Calculated properties

GaPd<sub>5</sub>P (P4/mmm); LDA; density of states N(E) averaged over approximately E<sub>F</sub> ± 0.2 eV 0.120 states/eV per atom
AlNi<sub>2</sub>Pd (P4/mmm), at p = 5 GPa; WC; density of states N(E) averaged over approximately E<sub>F</sub> ± 0.2 eV 0.875 states/eV per atom; average band velocity magnitude at E<sub>F</sub> 2.623 10⁵ m/s; spin polarization near E<sub>F</sub> -41.91 %; maximum atom-resolved spin moment 0.296 Bohr magnetons
AuAgTi (I4mm); BEEF-vdW; density of states N(E) averaged over approximately E<sub>F</sub> ± 0.2 eV 0.599 states/eV per atom; average band velocity magnitude at E<sub>F</sub> 2.754 10⁵ m/s; spin polarization near E<sub>F</sub> 39.26 %; elastic stiffness c11 122.6 GPa; elastic stiffness c12 131.8 GPa; elastic stiffness c13 85.10 GPa
AlGa<sub>2</sub>N<sub>2</sub>P (P3m1), +2% isotropic strain within the (11-20) plane; PBEsol; density of states N(E) averaged over approximately E<sub>F</sub> ± 0.2 eV 0.110 states/eV per atom; unscreened plasma energy averaged over polarisation directions 2.264 eV; mean ρ<sub>0</sub> × λ over crystal directions 51.08 10⁻¹⁶ Ω m²; strain energy 9.706 meV atom⁻¹; average of the two in-plane principal stresses (tension taken as positive) 5.373 GPa
CoRhTa (P6<sub>3</sub>/mmc); HSE06; density of states N(E) averaged over approximately E<sub>F</sub> ± 0.2 eV 0.689 states/eV per atom; Hill-averaged shear modulus G<sub>H</sub> 104.0 GPa; VRH Young's modulus 277.5 GPa; elastic stiffness c11 469.4 GPa; elastic stiffness c12 234.3 GPa; elastic stiffness c13 160.7 GPa
ordered Hf<sub>0.5</sub>Ti<sub>0.5</sub>N (Pmmn); OFR2; density of states N(E) averaged over approximately E<sub>F</sub> ± 0.2 eV 0.365 states/eV per atom
CuPd<sub>4</sub>La (Cmmm); HSE06; density of states N(E) averaged over approximately E<sub>F</sub> ± 0.2 eV 0.197 states/eV per atom
LaTaAs (P4/nmm), on the lattice of LaZrAs; HSEsol; density of states N(E) averaged over approximately E<sub>F</sub> ± 0.2 eV 0.897 states/eV per atom